{"formula": "trigonal UCu2As2", "sg": "P-3m1, no. 164", "case": "neutral missing Cu atom, pure-element reservoirs, 30-atom supercell", "xc": "r2SCAN meta-GGA", "remark": "doubtful: it includes the strain energy of another functional's geometry", "defect formation energy [eV]": 0.88}
{"formula": "orthorhombic TiMoAuAl", "sg": "Pmmm, no. 47", "case": "neutral antisite Al on the Ti sublattice, pure-element reservoirs, 32-atom supercell", "xc": "r2SCAN meta-GGA", "defect formation energy [eV]": 0.41}
{"formula": "monoclinic ordered In0.25Al0.75P", "sg": "Pm, no. 6", "case": "neutral antisite In on the P sublattice (site 1 of 4), pure-element reservoirs, 32-atom supercell", "xc": "r2SCAN meta-GGA", "defect formation energy [eV]": 4.01}
{"formula": "tetragonal SrMg2In9", "sg": "P4/mmm, no. 123", "case": "neutral antisite Mg on the In sublattice (site 4 of 4), pure-element reservoirs, 24-atom supercell", "xc": "SevenNet-l3i5 (machine-learned potential)", "remark": "doubtful: it relaxed to a cell whose proportions differ from the given one's by over 8%", "defect formation energy [eV]": 0.10}
{"formula": "trigonal ScInGaN3", "sg": "P3m1, no. 156", "case": "neutral missing Ga atom (site 2 of 2), pure-element reservoirs, 36-atom supercell", "xc": "DFT (PBEsol)", "remark": "doubtful: the cell isn't fully relaxed", "defect formation energy [eV]": 6.57}
{"formula": "HfTiMoCu", "sg": "P4mm", "case": "neutral Mo vacancy, 32-atom cell, from the pure elements", "xc": "r2SCAN meta-GGA", "defect formation energy [eV]": 2.09}
{"formula": "tetragonal mercury chromite (HgCr2O4)", "sg": "I4_1/amd, no. 141", "case": "neutral missing Hg atom, pure-element reservoirs, 28-atom supercell", "xc": "BEEF-vdW", "remark": "doubtful: it includes the strain energy of another functional's geometry", "defect formation energy [eV]": 0.18}
{"formula": "monoclinic Y4N2STe2", "sg": "C2/m, no. 12", "case": "neutral missing Te atom, pure-element reservoirs, 27-atom supercell", "xc": "r2SCAN meta-GGA", "defect formation energy [eV]": 3.67}
{"formula": "Sr2MnSi2O7", "sg": "P-421m", "case": "neutral Cu interstitial, 48-atom cell, from the pure elements", "xc": "r2SCAN meta-GGA", "defect formation energy [eV]": 3.19}
{"formula": "monoclinic InAl3P3As", "sg": "Cm, no. 8", "case": "neutral missing As atom, pure-element reservoirs, 48-atom supercell", "xc": "HSE06 hybrid DFT", "defect formation energy [eV]": 4.75}
{"formula": "rhombohedral Mn2Cr3FeO8", "sg": "R-3m, no. 166", "case": "neutral antisite Fe on the Mn sublattice, pure-element reservoirs, 28-atom supercell", "xc": "r2SCAN meta-GGA", "remark": "doubtful: the run may have ended in a false, metastable or unconverged electronic or spin state", "defect formation energy [eV]": 1.58}
{"formula": "SiGe", "sg": "P4122", "case": "neutral Ge vacancy, 64-atom cell, Si-rich", "xc": "HSE06 hybrid DFT", "remark": "doubtful: it includes the strain energy of another functional's geometry", "defect formation energy [eV]": 3.77}